First-principles data

According to PBEsol, a single Al adatom at an A step (with a square microfacet), with Bi in every second site of its edge, of Al(111) (remark: the adatom is metastable, as it's lower once it enters or rearranges the surface; the added element's arrangement is assumed) has an adatom energy at the step bottom relative to the terrace of -0.538 eV.
According to PBEsol, a Ru monomer at a close-packed step on Pt(100) has an adatom energy at the step bottom relative to the terrace of -0.282 eV.